Calculated properties

* monoclinic bismuth telluride (P21/m): r2SCAN+rVV10 density 7.25 g/cm³, energy above competing phases 34 meV/atom, cohesive energy 2.75 eV/atom; vs lab value: Bi2Te3 (R-3m): cohesive energy 2.34 eV per atom (heats of formation); Bi2Te3 (rhombohedral, R-3m): density 7.7 g/cm³ (293 K)